First-principles data

Q: What does r2SCAN give for La₂Ir₅AlB₂ (P4/mbm, No. 127)?
A: The nearest neighbours (Ir–B) is 2.27 Å, the nearest neighbours (Ir–Al) is 2.80 Å and the nearest neighbours (La–B) is 2.82 Å.

Q: What does r²SCAN+rVV10 give for Sr₃In₂As₄ (C2/m, No. 12)?
A: The nearest neighbours (In–As) is 2.57 Å and the nearest neighbours (Sr–As) is 3.05 Å.

Task: estimate the r2SCAN result for SrRh₂Ir₃ (P6/mmm, No. 191).
Answer: nearest neighbours (Rh–Ir) 2.64 Å and nearest neighbours (Sr–Rh) 3.08 Å

Q: What does r2SCAN give for Y₃AgIn₃ (C2/m, No. 12)?
A: The nearest neighbours (Ag–In) is 2.72 Å, the nearest neighbours (In–In) is 2.87 Å and the nearest neighbours (Y–In) is 3.15 Å.

Q: What does r2SCAN give for NbNiPd₆ (Fmmm, No. 69)?
A: The nearest neighbours (Pd–Pd) is 2.69 Å, the nearest neighbours (Nb–Pd) is 2.71 Å and the nearest neighbours (Ni–Pd) is 2.71 Å.

Q: What does r2SCAN give for La4Co3Ni (Pmm2)?
A: The nearest neighbours (Co–Co) is 2.25 Å, the nearest neighbours (Co–Ni) is 2.40 Å, the nearest neighbours (La–Ni) is 2.95 Å and the nearest neighbours (La–Co) is 2.99 Å.

Q: What does r2SCAN give for Ti₂TaPtN (P4/mmm, No. 123)?
A: The nearest neighbours (Ti–N) is 2.04 Å, the nearest neighbours (Ta–N) is 2.10 Å and the nearest neighbours (Ta–Pt) is 2.89 Å.

Q: What does r2SCAN give for Na₂In₂S₃ (C2/m, No. 12)?
A: The nearest neighbours (In–S) is 2.51 Å and the nearest neighbours (Na–S) is 2.90 Å.

Q: What does r²SCAN+rVV10 give for In₄GeSb₂Po (I-42m, No. 121)?
A: The nearest neighbours (In–Ge) is 2.61 Å, the nearest neighbours (In–Sb) is 2.83 Å and the nearest neighbours (In–Po) is 3.00 Å.

Task: estimate the r2SCAN result for MgAu₃Al (Pmmm, No. 47).
Answer: nearest neighbours (Au–Al) 2.61 Å and nearest neighbours (Mg–Au) 2.94 Å

Q: What does r2SCAN give for Sc₁₂Co₆Pt (Im-3, No. 204)?
A: The nearest neighbours (Co–Co) is 2.15 Å, the nearest neighbours (Sc–Co) is 2.49 Å and the nearest neighbours (Sc–Pt) is 3.10 Å.

Q: What does r2SCAN give for Ho3WB7 (Cmcm)?
A: The nearest neighbours (B–B) is 1.81 Å, the nearest neighbours (W–B) is 2.33 Å and the nearest neighbours (Ho–B) is 2.63 Å.

Task: estimate the r²SCAN+rVV10 result for Na₆MnSe₄ (P6₃mc, No. 186).
Answer: nearest neighbours (Mn–Se) 2.52 Å and nearest neighbours (Na–Se) 2.82 Å

Task: estimate the r2SCAN result for GdCo3B2 (P6/mmm).
Answer: nearest neighbours (Co–B) 2.07 Å and nearest neighbours (Gd–B) 2.92 Å

Task: estimate the r²SCAN+rVV10 result for RbAgSb₂S₄ (C2/c, No. 15).
Answer: nearest neighbours (Sb–S) 2.44 Å, nearest neighbours (Ag–S) 2.45 Å and nearest neighbours (Rb–S) 3.47 Å

Task: estimate the r2SCAN result for NaTaS₆ (Cc, No. 9).
Answer: nearest neighbours (S–S) 2.06 Å, nearest neighbours (Ta–S) 2.50 Å and nearest neighbours (Na–S) 2.93 Å

Task: estimate the r2SCAN result for LaMgIrSi₂ (I-4m2, No. 119).
Answer: nearest neighbours (Si–Si) 2.47 Å, nearest neighbours (Ir–Si) 2.54 Å, nearest neighbours (Mg–Si) 2.54 Å and nearest neighbours (La–Si) 3.19 Å

Q: What does r2SCAN give for Sc5IrCu4 (P4/mmm)?
A: The nearest neighbours (Sc–Cu) is 2.78 Å and the nearest neighbours (Sc–Ir) is 2.79 Å.

Task: estimate the r2SCAN result for FePt5 (Cmmm).
Answer: nearest neighbours (Fe–Pt) 2.69 Å and nearest neighbours (Pt–Pt) 2.71 Å

Q: What does r²SCAN+rVV10 give for As10Te3 (R-3m)?
A: The nearest neighbours (As–As) is 2.55 Å and the nearest neighbours (As–Te) is 2.77 Å.

Task: estimate the r²SCAN+rVV10 result for K₃SbSe₃S (R3c, No. 161).
Answer: nearest neighbours (Sb–S) 2.35 Å, nearest neighbours (Sb–Se) 2.50 Å and nearest neighbours (K–S) 3.12 Å

Task: estimate the r²SCAN+U result for UWO₅ (P222₁, No. 17).
Answer: nearest neighbours (W–O) 1.73 Å and nearest neighbours (U–O) 2.05 Å

Q: What does r2SCAN give for Mg₃Pd₂Au₃ (Pmmm, No. 47)?
A: The nearest neighbours (Mg–Pd) is 2.77 Å, the nearest neighbours (Mg–Au) is 2.78 Å and the nearest neighbours (Au–Au) is 2.87 Å.

Task: estimate the r2SCAN result for Ag2Au3Ge (P21/m).
Answer: nearest neighbours (Au–Ge) 2.63 Å and nearest neighbours (Ag–Au) 2.78 Å

Task: estimate the r2SCAN result for Sr2PtGeN (P21/m).
Answer: nearest neighbours (Ge–N) 1.85 Å, nearest neighbours (Pt–Ge) 2.38 Å and nearest neighbours (Sr–N) 2.52 Å

Task: estimate the r2SCAN result for Pd₈AlSe₂ (C2/m, No. 12).
Answer: nearest neighbours (Pd–Se) 2.46 Å and nearest neighbours (Pd–Al) 2.53 Å

Q: What does r2SCAN give for TbNiGe3 (Cmmm)?
A: The nearest neighbours (Ni–Ge) is 2.28 Å and the nearest neighbours (Tb–Ge) is 3.06 Å.

Q: What does r²SCAN+rVV10 give for La₆SnSe₃S₂ (C2/m, No. 12)?
A: The nearest neighbours (La–S) is 2.95 Å, the nearest neighbours (La–Se) is 3.01 Å and the nearest neighbours (La–Sn) is 3.10 Å.

Task: estimate the r²SCAN+rVV10 result for Rb₂Pu₂ZrS₆ (C2/m, No. 12).
Answer: nearest neighbours (Zr–S) 2.59 Å, nearest neighbours (Pu–S) 2.78 Å and nearest neighbours (Rb–S) 3.30 Å

Task: estimate the r²SCAN+U+rVV10 result for Rb2MnI5 (I4mm).
Answer: nearest neighbours (Mn–I) 2.71 Å and nearest neighbours (Rb–I) 3.85 Å

Task: estimate the r2SCAN result for Y₂AuGa₃ (P3m1, No. 156).
Answer: nearest neighbours (Au–Ga) 2.61 Å, nearest neighbours (Ga–Ga) 2.65 Å, nearest neighbours (Y–Au) 2.96 Å and nearest neighbours (Y–Ga) 2.98 Å

Q: What does r2SCAN give for Rb4PdSi2O7 (P-1)?
A: The nearest neighbours (Si–O) is 1.59 Å, the nearest neighbours (Pd–O) is 2.05 Å and the nearest neighbours (Rb–O) is 2.80 Å.